First-principles data

We ran r2SCAN+D4, at 0 K, by one route on Bi2Te3 (C2/m) and found that its spontaneous polarisation is 0.0 μC/cm².

When CsF7Sb2 (Fmm2) is calculated with r2SCAN, at 0 K, by one route, the spontaneous polarisation is 57.8 μC/cm².

When Na2BeI4 (P21) is calculated with r2SCAN, at 0 K, by one route, the spontaneous polarisation is 0.5 μC/cm².

When orthorhombic AlF6Li3 is calculated with r2SCAN, at 0 K, by one route, the spontaneous polarisation is 0.2 μC/cm².

We ran r2SCAN+rVV10, at 0 K, by one route on HF·H2O (P3) and found that its spontaneous polarisation is 37.7 μC/cm².

When CaF6Sn2 (Fmm2) is calculated with r2SCAN+rVV10, at 0 K, by one route, the spontaneous polarisation is 59.3 μC/cm².

We ran r2SCAN, at 0 K, by one route on Sr2DyNbO6 (P21/c) and found that its spontaneous polarisation is 0.0 μC/cm².

We ran r2SCAN+D4, at 0 K, by one route on MoO3·H2O (P1) and found that its spontaneous polarisation is 34.6 μC/cm².

When Cs2F6FeRb (Fm-3m) is calculated with r2SCAN+U, at 0 K, by one route, the spontaneous polarisation is 0.0 μC/cm².

When Ba2Nb2O7 (Cmc21) is calculated with r2SCAN, at 0 K, by one route, the spontaneous polarisation is 33.2 μC/cm².

We ran r2SCAN+rVV10, at 0 K, by one route on beta-PbO (Pbcm) and found that its spontaneous polarisation is 0.0 μC/cm².

When Nb2Se9 (P-1) is calculated with r2SCAN+rVV10, at 0 K, by one route, the spontaneous polarisation is 0.0 μC/cm².

We ran r2SCAN+rVV10, at 0 K, by one route on CsGeLaTe4 (P21) and found that its spontaneous polarisation is 8.3 μC/cm².

When GeP2Se6Sn (P1) is calculated with r2SCAN+rVV10, at 0 K, by one route, the spontaneous polarisation is 35.7 μC/cm².

When MoNa2O6Ti (R3) is calculated with r2SCAN, at 0 K, by one route, the spontaneous polarisation is 66.9 μC/cm².

We ran r2SCAN+rVV10, at 0 K, by one route on H2O (I41md) and found that its spontaneous polarisation is 45.5 μC/cm².